crystal  space group  system  functional  remark  result
tetragonal AgIn5S4Se4  P-42m  N_Se, sublattice concentration 1/8  DFT (PBEsol)  doubtful: the cell isn't fully relaxed  total magnetic moment per cell 0.322 μ_B; maximum spin magnetic moment on a single atom 0.051 μ_B
cubic SrAu4Sb (strontium gold antimonide)  F-43m  v_Sr^{×}, 24-atom supercell, referenced to the pure elements  r2SCAN+D4  doubtful: it includes the strain energy of another functional's geometry  defect formation enthalpy ΔH_f 3.50 eV
tetragonal RhPt3Zn4 intermetallic  P4/mmm  Ga_Zn, sublattice concentration 1/16  optB88-vdW  doubtful: the cells may differ in a second way, such as a distortion that only some of them made, so their differences needn't come from the stated change  electronic density of states near the Fermi level (within about 0.4 eV) 0.268 states/eV per atom
rutile nickel(II) fluoride  P42/mnm  Sb_Ni, sublattice concentration 1/8  DFT-LDA  doubtful: it includes the strain energy of another functional's geometry  substitution energy -0.15 eV
tetragonal ordered Cd0.8Zn0.2Te(100) slab  I-4  15.2 Å thick  HSE06 hybrid DFT  -  ionization potential 5.63 eV
rhombohedral LuLaO2 (lutetium lanthanum oxide)  R-3m  (11-20) facet, 5.1 Å thick  HSE06 hybrid DFT  -  calculated VBM–CBM gap 0.00 eV
YTlGeBr6  -  film, in (11-20) orientation,, thickness ≈ 14 Å, indices referred to the ordered cell, I substituted for the outermost Br  HISS  -  calculated VBM–CBM gap 4.14 eV
monoclinic PtPd3Te8 (platinum palladium telluride)  C2/m  -  r2SCAN meta-GGA  -  electronic density of states near the Fermi level (within about 0.4 eV) 0.430 states/eV per atom
monoclinic ordered In0.5Al0.5Se(010) slab  C2/c  12.1 Å thick  TASK  -  ionization potential 5.94 eV
L12 Ni3Ge  Pm-3m  Li substituting for Ge, 1 in 8  DFT (PBEsol)  -  substitution energy 1.64 eV
cubic Ba2IrNiO6 (barium iridium nickel oxide)  Fm-3m  Co_Ni, sublattice concentration 1/4  LDA+U  doubtful: the moment doesn't fit the electron count, so bands are partly filled on this k-mesh  calculated E_LUMO − E_HOMO 0.000 eV
cubic SnCoGe (tin cobalt germanide)  F-43m  As_Ge, sublattice concentration 1/8  r2SCAN meta-GGA  -  lattice parameter a 5.895 Å; ⟨d⟩ from the doped site to its 4 NNs 2.532 Å; ΔV/V (per-atom volumes) 0.231 %
Co3Pt2NiSi3  P3m1  (11-20) surface, 3.8 Å film  r2SCAN meta-GGA  doubtful  surface energy σ 1.81 J/m2
cotunnite hafnia  -  Gd_Hf, 25% Gd doping  DFT (PBEsol)  -  lattice parameter a 5.689 Å; length of lattice vector b 3.370 Å; lattice constant c 6.563 Å; ⟨d⟩ from the doped site to its 9 NNs 2.390 Å; ΔV/V (per-atom volumes) 7.001 %
orthorhombic CoAg2Cu intermetallic  Pmm2  -  r2SCAN meta-GGA  doubtful: the cells may be in different spin or electronic states, so their differences needn't come from the stated change  electronic density of states near the Fermi level (within about 0.4 eV) 0.461 states/eV per atom; spin polarisation in the vicinity of the Fermi level -37.64 %
trigonal Hf3TiBi2P2 (hafnium titanium bismuth phosphide)  P3m1  -  PET-MAD-S 1.6 (machine-learned potential)  -  K_0 116 GPa
hexagonal Ti3InN2 (titanium indium nitride)  P63/mmc  v_Ti^{×} (3-fold site), 48-atom supercell, referenced to the pure elements  PET-MAD-S 1.6 (machine-learned potential)  -  defect formation enthalpy ΔH_f 2.55 eV
monoclinic ordered MoP1.5As0.5(010) slab  Cm  9.4 Å thick  r2SCAN+SOC  doubtful: it includes the strain energy of another functional's geometry  surface energy σ 2.32 J/m2
ZrInSn  Cmcm  (001) surface, 4.2 Å film  r2SCAN meta-GGA  -  work function φ 4.09 eV
trigonal SrMn2F6 (strontium manganese fluoride)  P-31m  -  DFT (PBEsol)  -  E_f -2.79 eV/atom
hexagonal dinickel germanide  P63/mmc  Co_Ni (14-fold site), sublattice concentration 1/24  DFT (PBEsol)  -  electronic density of states near the Fermi level (within about 0.4 eV) 0.586 states/eV per atom
tetragonal YFe2CoC (yttrium iron cobalt carbide)  P4/mmm  -  HSE06 hybrid DFT  doubtful  mean atomic volume 13.9 A^3/atom
HfV2Ga4  I4/mmm  (101) surface, 12.0 Å film  HSEsol  -  work function φ 4.71 eV
tetragonal CoPt2 intermetallic  I4/mmm  Ni_Pt, sublattice concentration 1/18  r2SCAN meta-GGA  -  electronic density of states near the Fermi level (within about 0.4 eV) 0.759 states/eV per atom; spin polarisation in the vicinity of the Fermi level -50.38 %; total magnetic moment per cell 25.63 μ_B; maximum spin magnetic moment on a single atom 2.233 μ_B
cubic V3Mo intermetallic  Fm-3m  (110) facet, 6.4 Å thick  HSE06 hybrid DFT  doubtful: it includes the strain energy of another functional's geometry  surface energy σ 2.87 J/m2
orthorhombic Ti3C2N(010) slab  Immm  10.6 Å thick  r2SCAN-L  doubtful: it includes the strain energy of another functional's geometry  surface energy σ 1.56 J/m2
tetragonal Sr2Ag4ZnSn3 intermetallic  P-4m2  v_Ag^{×} (site 2 of 3), 30-atom simulation cell  HSE06 hybrid DFT  -  electronic density of states near the Fermi level (within about 0.4 eV) 0.404 states/eV per atom
fcc rhodium metal  -  Mg_Rh, sublattice concentration 1/27  DFT (PBEsol)  -  substitution energy -0.49 eV
trigonal magnesium germanide  P31m  Li_Mg (4-fold site), sublattice concentration 1/18  r2SCAN meta-GGA  -  electronic density of states near the Fermi level (within about 0.4 eV) 0.205 states/eV per atom
cubic SiC2N4  Pn-3m  Rh_Si, sublattice concentration 1/8  PBEsol+SOC  -  total magnetic moment per cell 1.015 μ_B; maximum spin magnetic moment on a single atom 0.606 μ_B; maximum absolute local orbital moment 0.200 μ_B
orthorhombic CuHgSI  Pna21  S_i^{×}, 32-atom simulation cell  r2SCAN meta-GGA  -  calculated largest gap near E_F 0.832 eV; calculated E_LUMO − E_HOMO 0.832 eV
Fe2PtNi5  Pbam  -  MACE-MPA-0 (machine-learned potential)  -  Voigt–Reuss–Hill shear modulus 98.21 GPa; Young's modulus E in the Hill approximation 255.6 GPa; maximum zone-centre phonon frequency ω_max of the modelled cell 255.6 cm-1; Poisson's ratio (Voigt–Reuss–Hill average) 0.301; v_L (polycrystal) 5.728 km s⁻¹; speed of sound (shear waves, polycrystal) 3.056 km s⁻¹